crystal & space group & case & method & remark & result \\
\hline
bare Ru(0001) & - & surface Ru atom (bonded to 9 Ru, and to C of the adsorbate; level with the adsorbate-free surface's top heavy atom; one of 4 alike) beside reacted Pt(MeCp)Me3 (split into C2H6Pt (on Ru), C6H7 (on Ru) and CH3 (on Ru)), coverage 0.99 per nm² & PBEsol ΔSCF on r2SCAN+rVV10 geometries & its lab check passed, but had no case like this; other products may be lower & core-level Ru 3d5/2 binding energy (from the Fermi level, calibrated to one measured line) 279.76 eV; core-level Ru 3d5/2 binding-energy shift (relative to the substrate's own line) -0.24 eV \\
second transition state for hydrolysis of the Ge–Si bond in the SiGe cluster model GeH(GeH3)2-SiH3 in water & - & 3 further explicit waters, in pure water, direct path with no adduct; at this point: 2 H transfers & ωB97M-V/SMD//B3LYP-D4 & - & intrinsic atomic orbital charge on the central Ge 0.55 e; intrinsic atomic orbital charge on the leaving Si -0.17 e \\
dehydrated amorphous SiO2 with strained, exposed Si sites and 1.4 free OH/nm² & - & C atom (in C2H4; bonded to 2 H and C, and to Si of the surface) of reacted C2H4 (inserted into a surface Si-O bond), coverage 0.69 per nm² & r2SCAN on r2SCAN+rVV10 geometries & one small patch, and a learned potential made the glass; the surface is metastable, as it has a lower form; other products may be lower & Bader charge of C (ground state) -0.69 e; Bader charge of C (with the core hole, counting its charge) -1.38 e; adsorbate's gain of Bader electrons with the core hole (which overstates the charge transfer) 0.30 \\
2H-MoS2 & P63/mmc & Cl on S's site & r2SCAN+rVV10 & this charge state isn't settled & distance from the Cl atom to its nearest neighbour, Mo (charge -1) 2.51 Å; displacement of the Cl atom from the lattice site (charge -1) 0.24 Å \\
gas-phase dissociative electron attachment e⁻ + InH3(py) → InH2(py)⁻ (as loosely held pieces) + H & - & py: pyridine & CCSD(T)//ωB97X-D3(BJ) & not checked against measurements & thermochemical threshold energy at 0 K 2.08 eV \\
Al7InN8 & Cm & Ru at an interstitial site, an ordered alloy, with the pure elements as reservoirs & r2SCAN with HSE06 band edges & a lower state may be missing; an unsure finite-size correction; not converged with the cell's size; not checked against measurements & formation energy with Fermi level in mid gap 5.92 eV; most stable charge with Fermi level in mid gap 2 e \\
amorphous phase of InGaZnO4 (3 K/ps quench) & - & O atom (bonded to 1 In, 1 Ga and 2 Zn; 3.35 Å from the defect) at interstitial H (charge -1; as a hydroxyl; nearest metals Ga at 2.4 Å, Ga at 2.5 Å, Zn at 2.5 Å, Ga at 2.6 Å and In at 2.7 Å) & r2SCAN & such values missed their lab check; a learned potential made the glass; metals trap two of the electrons, and in HSE06 such forms are almost never as stable as charge +1; includes a lasting rearrangement of the glass; the sign means little, as η is near 1 & quadrupole coupling C_Q of ¹⁷O -2.23 MHz; field-gradient asymmetry η 0.92 \\
beta-silicon nitride & - & Fe at an interstitial site, charge +1, 3 unpaired electrons, no free-carrier scattering, 1e20 defects/cm³, averaged over directions & PBEsol (partly with r2SCAN force constants) + T-matrix and Boltzmann transport & the same calculation in r2SCAN missed its lab check on dopants that give free carriers; the defect's scattering is probably a little low; leaves out scattering by the defect's spin or reorientation; this method makes the pure crystal's conductivity far too high & lattice thermal conductivity at 300 K (free paths limited by boundaries to 20 nm) 21.3 W/(m K); lattice thermal conductivity at 300 K (free paths limited by boundaries to 100 nm) 48.8 W/(m K); lattice thermal conductivity at 300 K (free paths limited by boundaries to 1000 nm) 86.4 W/(m K) \\
F-covered bixbyite In2O3(111) with 3.4 F atoms per nm² & - & ligand transfer F* + HCl → Cl* + HF, which hands Cl to a top In atom (originally bonded to 3 O and 3 F), 1.78 nm² cell & rev-vdW-DF2//r2SCAN+rVV10 & r2SCAN+rVV10 missed its lab check on barriers; a barrierless path may exist & activation barrier (from the adsorbed state) 0.36 eV; transition-state energy (relative to the separated reactants) 0.20 eV; reverse barrier (from the adsorbed products) 1.48 eV; overall barrier (largest rise from any state to a later one, desorption included) 0.91 eV \\
gas-phase dissociative electron attachment e⁻ + Ru(EtCp)Me → RuMe + EtCp⁻ & - & - & PBE0-D3(BJ)//ωB97X-D3(BJ) & not checked against measurements & thermochemical threshold energy at 0 K 2.14 eV \\
hydroxylated (-111) surface of monoclinic HfO2 with 2.3 terminal and 2.3 bridging OH groups per nm² & - & Hf atom (in C9H21HfO3; bonded to 3 O, and to 2 O of the surface) of the adsorbed product of the step O-H* + Hf(OiPr)4 → O-Hf(OiPr)3* + iPrOH, coverage 0.76 per nm² & HSE06 ΔSCF on r2SCAN+rVV10 geometries & not checked against measurements; the product may have lower forms; less sure for a transition metal in a compound & core-level Hf 4f7/2 binding-energy shift (relative to Hf bonded to 4 O in gaseous Hf(OiPr)4) 0.03 eV \\
the reaction Al(C2H5)3I* → Al(C2H5)3* + I* on Al-terminated γ-TiAl(110) & - & - & rev-vdW-DF2 & this method missed its lab check; only an estimate, as no saddle converged; further bonds break past the saddle & activation barrier from the adsorbed reactant 0.33 eV \\
4H-silicon carbide & - & C-site Be, 4H polytype, quasi-cubic (k) C site, charge +4, Be relaxed off the site, like an interstitial beside a vacancy, no free-carrier scattering, 1e20 defects/cm³, 300 K, relaxation-time approximation & r2SCAN + T-matrix and Boltzmann transport & this method missed its lab check on dopants that give free carriers; the defect's scattering is probably a little low & phonon frequency (below which 50% of the heat is carried) 2.6 THz; phonon mean free path (below which 50% of the heat is carried) 1900 nm \\
pristine Cu(111) & - & reaction AlMe2(OiPr) → AlMe2* + OiPr* (AlMe2(OiPr) = isopropoxodimethylaluminium), 0.88 nm² cell & rev-vdW-DF2//r2SCAN+rVV10 & r2SCAN+rVV10 missed its lab check on barriers & activation barrier (from the adsorbed state) 0.82 eV; transition-state energy (relative to the separated reactants) -0.31 eV \\
wurtzite-type GaN with magnesium substituted on 16.7% and titanium on 16.7% of the cation sites & - & stress-free, one quasi-random Ga32Mg8Ti8N48 cell & LDA & not checked against measurements & longitudinal sound speed along c at open circuit 7.58 km/s \\
elementary step MoOCl3* → MoOCl2* + Cl* on β-Mo2N(001) (Mo/N termination) & - & - & RPBE//rev-vdW-DF2 & it probably has a faster way to split & activation barrier from the adsorbed reactant 0.39 eV; energy of the transition state relative to the gas-phase reactant -3.29 eV \\
monoclinic zirconia & - & complex formed by H at an interstitial site and O-site Cl, charge +2, on the O site with 3 Zr at 2.05 to 2.16 Å & r2SCAN & - & Bader charge of Zr (one atom 3.1 Å from the defect's centre) 2.63 e; Bader charge of O (mean over 2 atoms 3.2 Å from the defect's centre) -1.31 e; Bader charge of O (one atom 3.3 Å from the defect's centre) -1.33 e; Bader charge of O (one atom 3.6 Å from the defect's centre) -1.36 e; Bader charge of O (mean over 2 atoms 3.8 Å from the defect's centre) -1.35 e; Bader charge of O (one atom 4.0 Å from the defect's centre) -1.36 e \\
S_Se point defect in suspended monolayer 1T-ZrSe2 & - & - & dielectric-dependent range-separated hybrid r2SCAN & the defect holds the carrier little better than the perfect sheet does; such values missed their lab check & transition level above valence band (+2/0) -0.26 eV; transition level below conduction band (+2/0) 2.08 eV; transition level relative to the vacuum level (+2/0) -6.75 eV \\
interstitial hydrogen near the 4H-SiC(0001)/Al2O3 interface & - & 4.9 Å into the amorphous Al2O3 from interface 1, the Si face, (0001), of 4H-SiC against Al2O3, bonded to 1 O at charge +1, bonded to 2 Al at charge -1 & r2SCAN & one site in one model; its depth differs with its charge; the same calculation in HSE06 missed its lab check & effective correlation energy U (charge 0) -2.96 eV \\
In-Ga-Zn oxide (amorphous, 2:1:1 metal atomic ratio) & - & O atom (neighbours Zn at 1.97 Å (which has 5 O), In at 2.10 Å (5 O), In at 2.21 Å (5 O), In at 2.48 Å (5 O)), defect-free, quenched sample 4, 1 eV broadening, energy scale calibrated to ZnO's measured peak & LAK with a full core hole on r2SCAN geometries & not checked against measurements; a learned potential made the glass & peak cross-section of the O K-edge absorption (1st of 4 peaks) 0.89 Mb; peak cross-section of the O K-edge absorption (2nd of 4 peaks) 0.83 Mb; peak cross-section of the O K-edge absorption (3rd of 4 peaks) 0.48 Mb; peak cross-section of the O K-edge absorption (4th of 4 peaks) 0.56 Mb \\
P21/c monoclinic phase of HfO2 with Be dopants at 3.12% of cation sites and charge-neutralizing O vacancies at 1.56% of sites & - & clamped to the polar phase's (001) plane at +2% biaxial strain, in its own lowest orientation, one quasi-random Hf31BeO63 cell & PBEsol & not checked against measurements & mean static permittivity (at fixed strain) 17.9; static permittivity normal to the film (at fixed strain, with its long axis in the film's plane and its twofold axis in the film's plane) 20.1; mean optical permittivity 4.86; lowest principal static permittivity (at fixed strain) 15.1; middle principal static permittivity (at fixed strain) 18.5; highest principal static permittivity (at fixed strain) 20.1 \\
NiSi (nickel monosilicide) & Pnma & phosphorus atoms randomly occupying silicon lattice sites, 3.1 per 100 lattice sites, or 6% of the Si sites & PBEsol & - & root-mean-square displacement of the atoms from their lattice sites 0.03 Å; largest principal strain against the perfect crystal at equal volume (in any cell, uncertain by up to 2 points) 1.9 % \\
H interstitial in amorphous In-Zn-O (In:Zn = 1:5) & - & 150-atom sample no. 5 & r2SCAN + transition-state theory & a learned potential made the glass; the activation energy is too high, to judge by measurements & log10 of the defect's diffusivity in cm²/s (charge +1, at 100 °C) -16.0; log10 of the defect's diffusivity in cm²/s (charge +1, at 200 °C) -12.8; log10 of the defect's diffusivity in cm²/s (charge +1, at 300 °C) -10.6; log10 of the defect's diffusivity in cm²/s (charge +1, at 400 °C) -9.1 \\
aqueous etch step in which H2O, aided by H3PO4, breaks the Si-N bond of SiH-NH at one corner of the silicon nitride model cage Si4(NH)6 with H on the other corners & - & 3 further explicit waters, etchant at 1 mol/L, associative path & ωB97M-V/SMD//B3LYP-D4 & this method missed its lab check; no saddle was found, so a constrained structure stands in for it & Gibbs energy of the first transition state relative to the separated reactants (Si-O forms, 25 °C) 12.1 kJ/mol \\